Calculated properties

vacant O site near the boundary between non-crystalline SiO₂ and non-crystalline InGaZnO₄ (model 2), distance from interface 2 into the amorphous InGaZnO₄: 2.1 Å by HSE06 hybrid DFT (remark: one site in one model; one charge is only metastable; a lower structure may be missing; this method missed its lab check) => transition level above valence band of amorphous InGaZnO4 (+2/+1) 4.22 eV